Crystal  System  Theory  Remark  C_Q(¹¹⁵In) [MHz]
a-InGaZnO4 (low density, 5.24 g/cc)  In atom (bonded to 6 O; to 5 O without the defect; 2.73 Å from the defect) at interstitial H (charge -1; as a hydroxyl; nearest metals Zn at 2.6 Å, In at 2.7 Å, In at 2.7 Å, Ga at 3.0 Å and Ga at 3.3 Å)  HSE06 on r2SCAN geometries  such values missed their lab check, which had only other elements; a learned potential made the glass; metals trap two of the electrons, and in HSE06 such forms are almost never as stable as charge +1; includes a lasting rearrangement of the glass  109